Calculated properties

monoclinic CrSn$_{7}$Ge$_{2}$O$_{20}$ (#12) was studied in PBE+U, where its net magnetic moment equals 0.1 μB/atom. Within AM05, MnFe3 (R-3m) is found to have a net magnetic moment of 1.8 μB/atom. CoPd (P-6m2) (+2.4% uniaxial strain along [11-20]) was studied in r²SCAN, where its net magnetic moment equals 1.2 μB/atom. In the lab, unstrained CoPd (phase not stated) shows a saturation moment per atom of 1.16 μB. Within WC, cubic erbium monosulfide (ErS) (#225) (-1.2% strain applied along the [001] axis) (remark: not the ground state) is found to have a net magnetic moment of 1.1 μB/atom.